Within r²SCAN, monoclinic intermetallic Au₇In₂Ga₂ (C2/m) (remark: doubtful: it relaxed to a cell whose proportions differ from the given one's by over 8%) is found to have a mean atomic volume of 20.0 A^3/atom.

Within r²SCAN, VGeO4 (I41md) is found to have a mean atomic volume of 9.6 A^3/atom.